First-principles data

1. bare anatase TiO2(101), ordered monolayer of C6H6O (R-OH → RO* + H*, R = phenyl, H* on a surface anion): optB88-vdW on rev-vdW-DF2 geometries (remark: this kind of calculation missed its lab check) packing density with the lowest energy per molecule among 2.58, 3.45 and 5.17 3.45 molecules/nm²
2. clean silver (111) surface, ordered monolayer of the thiol C7H8S (R-SH → RS* + ½ H2, R = benzyl): optB88-vdW on rev-vdW-DF2 geometries (remark: this kind of calculation missed its lab check; without the metal adatoms that real thiolates bind) packing density with the lowest energy per molecule among 3.47, 3.97 and 4.63 4.63 molecules/nm²
3. bare NiAl(110) surface, ordered monolayer of the phosphonic acid C2H7O3P (R-PO(OH)2 → RPO3H* + ½ H2, R = ethyl): BEEF-vdW on rev-vdW-DF2 geometries (remark: this kind of calculation missed its lab check) grafting density σ with the lower energy per molecule (tested at 3.46 and 4.33) 4.33 molecules/nm²